Simulation summary

Task: estimate the optB88-vdW//rev-vdW-DF2 result for the reaction Ru(acac)* + O* → Ru(CH3C(O)CHC(CH2)O)* + OH* on Ru(0001) (acac: acetylacetonate) (remark: the same calculation in rev-vdW-DF2 missed its lab check).
Answer: transition-state energy relative to the separately adsorbed reactants 1.40 eV

Q: What does RPBE//rev-vdW-DF2 give for the reaction CH₃OH* + F* → CH₃O* + HF* on Mo(110) precovered with 7.1 F per nm² (1.12 nm² cell) (remark: the layer rearranges into a higher form than its reference, and a lower one may exist)?
A: The transition-state energy relative to the separately adsorbed reactants is 0.32 eV and the coverage-induced shift of the transition-state energy from its clean-surface value, both relative to the gas phase is 0.36 eV.